Ca₅Si₂N₆ (space group C2/m, No. 12) by DD-r2SCANH -> theoretical energy band gap 4.16 eV
CsBrCl₂ (space group R3̄m, No. 166) by r2SCAN+rVV10 -> density 3.70 g/cc, energy relative to the most stable decomposition products -59 meV/atom, cohesion energy 2.56 eV per atom
LiLuO₂ (space group I4₁/amd, No. 141) by r2SCAN -> electron effective mass m* 0.45 m_0
MnNiGaGe₂ (space group P4/nmm, No. 129) by r2SCAN -> spin polarization of the current (negative for minority spin) 0.0 %, minimum directional plasma frequency 1.84 eV, max. eigenvalue of the ω_p tensor 4.82 eV, bulk resistivity times mean free path, ρ_0λ 16.5 10⁻¹⁶ Ω m², ρλ figure of merit along the optimum axis 11.9 10⁻¹⁶ Ω m², ρ_0λ along the worst transport axis 71.6 10⁻¹⁶ Ω m²
IrGe (space group Pnma, No. 62) by r2SCAN -> density 14.08 g/cc, energy relative to the most stable decomposition products -15 meV/atom, cohesion energy 5.84 eV per atom, Fermi-level density of states 0.51 per eV per atom
CsLiBr2 (space group P4/nmm) by PBEsol, at 300 K with vibrations -> mean atomic volume at T = 300 K from the PBEsol functional with lattice vibrations 33.55 Å³/atom
LuAsO₄ (space group Cmcm, No. 63) by r2SCAN -> density 6.15 g/cc, energy relative to the most stable decomposition products 99 meV/atom
PbBrCl (space group Pnma, No. 62) by HSE06 -> theoretical energy band gap 4.35 eV